Calculations on NbVRh2 in P4/mmm, tetragonal with r2SCAN yield an E_form of -0.4 eV per atom.
With r2SCAN, we obtain for Sc4Si2N in I4/mmm, tetragonal an absorptive part of the interband relative permittivity at 3 eV of 11 and an absorptive part of the interband relative permittivity at 5 eV of 7.4.